Ta((CH₃)₃CN)(N(CH₃)₂)3 + CH₃OH → Ta((CH₃)₃CNH)(N(CH₃)₂)3(CH₃O) (addition, gas phase)
functional: ωB97X-D3(BJ)
activation entropy at 298 K and 1 bar (from separated reactants, singlet path): -170.0 J/(mol K)
zero-point contribution to the activation enthalpy (from separated reactants, singlet path): -6.0 kJ/mol

amorphous indium gallium zinc oxide with an atomic ratio of In:Ga:Zn = 4:1:1, In atom (bonded to 5 O at 2.05 to 2.30 Å), defect-free quenched configuration #1
functional: r2SCAN with semicore states
remark: such values missed their lab check, which had only other elements; a learned potential made the glass
quadrupole coupling C_Q of ¹¹⁵In: 116 MHz

hydroxylated m-ZrO₂(1̄11) with 4.5 × 10¹⁴ bridging OH/cm², reaction O-H* + RuCpEt(CO)2 → O-RuEt(CO)2* + CpH (RuCpEt(CO)2 = dicarbonyl(cyclopentadienyl)(ethyl)ruthenium), A = 1.33 nm², P = 10 Pa
functional: transition-state theory on rev-vdW-DF2//r2SCAN+rVV10
remark: not checked against measurements
Arrhenius activation energy of desorption of the gaseous product (250 °C): 0.69 eV
log10 of the rate constant of desorption of the gaseous product in s⁻¹ (250 °C): 10.9

gaseous Ni(NH2)⁻, triplet, anion of: amidonickel
functional: PBE0-D3(BJ)//ωB97X-D3(BJ)
remark: the singlet is spin-contaminated, so the true gap is probably about twice this; a ground state's spin is unsure
electronic energy of the singlet relative to the triplet: 0.20 eV

gas-phase reaction InH2(OMe) → InH(OMe) + H
functional: PBE0-D3(BJ)
In-H distance to the leaving ligand in the reactant: 1.714 Å
total Wiberg-Mayer bond order to the leaving ligand: 0.91
relaxed force constant of the bond that breaks: 194 N/m
Bader charge on the leaving ligand in the reactant: -0.34 e
electronic dissociation energy to unrelaxed fragments: 295 kJ/mol

non-crystalline InGaZnO₄, O atom (neighbours In at 2.07 Å (which has 5 O), In at 2.11 Å (5 O), In at 2.18 Å (6 O)), quenched sample no. 2, free of defects, convolved with a 1 eV broadening function, energies calibrated on the observed peak of ZnO
functional: LAK with a full core hole on r2SCAN geometries
remark: not checked against measurements; a learned potential made the glass
peak cross-section of the O K-edge absorption (1st of 4 peaks): 1.18 Mb
peak cross-section of the O K-edge absorption (2nd of 4 peaks): 0.57 Mb
peak cross-section of the O K-edge absorption (3rd of 4 peaks): 0.61 Mb
peak cross-section of the O K-edge absorption (4th of 4 peaks): 0.52 Mb

lone palladium (Pd) atom on free-standing pristine monolayer h-BN, lattice stretched 4% in both in-plane directions, at its adsorption site
functional: r2SCAN+rVV10
Bader charge of Pd: 0.07 e
Hirshfeld moment of Pd: 0.00 μB
net spin moment: 0 μB
shortest Pd-N distance: 2.09 Å

1,3-dimethylimidazol-2-ylidene adsorbed on bare Cu(111), coverage 1.14 per nm², intact
functional: r2SCAN+rVV10
shortest bond from adsorbate C to surface Cu: 1.98 Å
largest change in C-H bond length on adsorption: 0.011 Å

amorphous Si₂N₂O functionalized with NH₂ at 1.7/nm², OH at 3.4/nm² and NH at 3.4/nm², reaction N-H* + SiMe3(NMe2) → N-SiMe3* + HNMe2 (SiMe3(NMe2) = (dimethylamino)trimethylsilane), A = 1.18 nm², P = 10 Pa
functional: transition-state theory on optB88-vdW//r2SCAN+rVV10
remark: r2SCAN+rVV10 missed its lab check on sticking probabilities; its edge-sharing tetrahedra may be unusually reactive; one patch of a glass that a learned potential made; the slab has a lower form; with estimated vibrations
log10 of the rate constant of the reaction from the adsorbed state in s⁻¹ (250 °C): -0.4

gaseous Ru(NH2), name: amidoruthenium
functional: r2SCAN-D4//ωB97X-D3(BJ)
remark: not checked against measurements; a ground state's spin is unsure
adiabatic electron affinity: 0.83 eV
anion vertical detachment energy: 0.85 eV

neutral Mg atom interacting with a neutral Ca atom in vacuum, head-on impact, CM-frame energies, lowest electronic state obtained
functional: scalar-relativistic Hartree-Fock
remark: not checked against measurements
distance of closest approach (at 1000 eV): 0.4188 Å
distance of closest approach (at 3000 eV): 0.2558 Å

trigonal yttrium oxide fluoride, point defect C_{F}
functional: r2SCAN with HSE06 band edges
remark: the host's gap may be too narrow
transition level above valence band (-2/-3): 4.93 eV
transition level below conduction band (-2/-3): 1.71 eV

near-interface oxygen vacancy in a-SiO₂/a-InGaZnO₄, structural model 2, 0.5 Å into the amorphous InGaZnO4 from interface 1, total charge +2, reaction: H in the O vacancy + H on a nearby anion → the vacancy + H2
functional: DFT (r2SCAN)
remark: one path at one site in one model; not checked against measurements
reverse barrier: 0.80 eV

the reactant complex of the gas-phase reaction Ru(EtCp)(dmpd) + Si(OH)(NH2)3 → Ru(OSi(NH2)3)(EtCp) + Hdmpd, singlet; second reactant: a molecular model of a silanol on nitride; surface modeled: silicon nitride; Hdmpd: 2,4-dimethyl-1,3-pentadiene, dmpd: 2,4-dimethylpentadienyl
functional: PBE0-D3(BJ)//ωB97X-D3(BJ)
remark: not checked against measurements
enthalpy at 298 K relative to the separated reactants: -36.7 kJ/mol

titanium(III) nitride (Fm3̄m), free-standing 0.96 nm diameter [100] nanowire, wire stoichiometry Ti₁₆N₁₆, 32 atoms in the 1D unit cell
functional: DFT (r2SCAN)
remark: magnetic here, unlike the bulk, perhaps spuriously; its moments gain little, and may vanish with more k-points
largest atomic magnetic moment: 0.26 μB
lowest atomic magnetic moment (negative if opposed to the largest): -0.02 μB
net sum of the atomic magnetic moments (per 32-atom cell): 1.25 μB

the reaction C2H2* → 2 CH* on Al-terminated Al3Ti(110)
functional: rev-vdW-DF2
remark: not checked against measurements
reaction energy (each species adsorbed separately): 0.17 eV